formula  case  theory  remark  result
bare Cu(111) surface  reaction [C4H9O3P]H* + RuO4 → [C4H9O3P]ORuO2(OH)* at a full inhibitor layer of butylphosphonic acid (bound by BuPO3H2 → PC4H10O3* + ½ H2; 5.4 per nm²), slab cell with a surface area of 1.48 nm²  r2SCAN+rVV10  -  Bader charge of the reacting C atom at the transition state -0.07 e; Bader charge of the reacting H atom at the transition state 0.41 e
amorphous Si3N4 with 4.3 NH2 and 4.3 NH per nm²  reaction [C3H6Cl2Si]H* + RuO4 → [C3H6Cl2Si]ORuO2(OH)* at a full inhibitor layer of trichloro(propyl)silane (bound by Si(nPr)Cl3 + H* → SiC3H7Cl2* + HCl; 2.6 per nm²), 1.16 nm² cell  r2SCAN+rVV10  one patch of a glass that a learned potential made; the slab has a lower form  Bader charge of the reacting C atom at the transition state -0.84 e; Bader charge of the reacting H atom at the transition state 0.44 e
clean (001) surface of C54-TiSi$_2$  reaction pyridine → C5H4N* + H* (by C-H scission), slab cell with a surface area of 1.57 nm²  r2SCAN+rVV10  other bonds change too; the slab has a lower form  Bader charge of the reacting C atom at the transition state -0.21 e; Bader charge of the reacting H atom at the transition state -0.17 e
otherwise H-covered 4H-SiC(000-1) with bilayer steps  reaction SiCl2(g) → SiCl2* (addition to dangling bonds; the Si atom bridges the two sites) at an atom of a step's edge and the lower terrace's nearest (bare Si and bare C), 2.62 nm² cell  r2SCAN+rVV10  -  Bader charge of the reacting C atom at the transition state -2.35 e
bare Mo(110) surface  reaction C4H10N* → C4H9N + H* at a full inhibitor layer of butylamine (bound by BuNH2 → C4H10N* + ½ H2; 5.9 per nm²), slab cell with a surface area of 1.54 nm²  r2SCAN+rVV10  -  Bader charge of the reacting C atom at the transition state 0.22 e; Bader charge of the reacting N atom at the transition state -1.25 e; Bader charge of the reacting H atom at the transition state -0.28 e
bare Ru(0001) surface  reaction OMe* → O* + CH3* (ligand's decomposition on a metal; following MeOH → OMe* + H), lateral cell area of 1.01 nm²  r2SCAN+rVV10  -  Bader charge of the reacting C atom at the transition state 0.03 e; Bader charge of the reacting O atom at the transition state -0.88 e
amorphous SiO$_2$ with 4.1 OH/nm²  reaction [CH2O3S]H* + RuO4 → [CH2O3S]ORuO2(OH)* at a full inhibitor layer of methanesulfonic acid (bound by MeSO3H + OH* → CH3SO3* + H2O; 3.4 per nm²), less one molecule per cell,, slab cell with a surface area of 1.45 nm²  r2SCAN+rVV10  an unconfirmed saddle; one patch of a glass that a learned potential made; the slab has a lower form  Bader charge of the reacting C atom at the transition state -0.20 e; Bader charge of the reacting H atom at the transition state 0.49 e
bare W(110)  reaction Ru(tmm)(CO)3 → C7H5O3Ru* + H* (by C-H scission; Ru(tmm)(CO)3 = tricarbonyl(trimethylenemethane)ruthenium) at a full inhibitor layer of ethanol (bound by EtOH → C2H5O* + ½ H2; 6.7 per nm²), 1.48 nm² cell  r2SCAN+rVV10  the inhibitors move aside, over an unknown barrier  Bader charge of the reacting C atom at the transition state -0.57 e; Bader charge of the reacting H atom at the transition state -0.20 e